DFT results

tetragonal Cu₂Si₂Sr [No. 139] by DFT (PBEsol) → electrical resistivity due to phonon scattering at 300 K along the least resistive direction 7.38 μΩ-cm, electrical resistivity anisotropy ratio (max/min) 1.54, ρ_ph(77 K) from Ziman's resistivity formula 1.29 μΩ-cm, phonon-limited TCR at 300 K 0.38 % per K, Drude scattering time τ at 300 K 15.1 fs, ħω_p (PBEsol) 5.80 eV
epsilon-Ti2N [P42/mnm] by DFT (PBEsol) → electrical resistivity due to phonon scattering at 300 K along the least resistive direction 11.96 μΩ-cm, electrical resistivity anisotropy ratio (max/min) 2.63, resistivity of a square wire of width 8 nm at 300 K 18.0 μΩ-cm